{"formula": "freestanding (111)-oriented cubic Fm-3m HfO2 thin film with a thickness of 5 cation layers", "case": "in-plane lattice relaxed, with areas as cut, bare, held to its symmetry", "xc": "r2SCAN+rVV10", "remark": "not checked against measurements; keeps its phase only while its symmetry is held; the k-mesh can miss a band edge", "IP (average of both sides) [eV]": 7.47, "Eea averaged over the two sides [eV]": 2.90, "calculated band gap (counting any surface states) [eV]": 4.6}